According to GGA-PBEsol, the (100) surface of lanthanum nickel telluride La₅NiTe₂ (Pbam) (8.1 Å film) has a work function Φ of 2.85 eV.
According to LDA, the (110) surface of TiVCoAl (F-43m) (10.5 Å film) has a work function Φ of 4.70 eV.
According to v2-sregTM, the (010) surface of vanadium selenide V₂Se₃ (P2₁/m) (11.4 Å film) has a work function Φ of 5.01 eV.
At the HISS level, the (11-20) surface of In₄GaTe₃Se₂ (R-3m) (8.4 Å film) shows a work function Φ of 4.56 eV.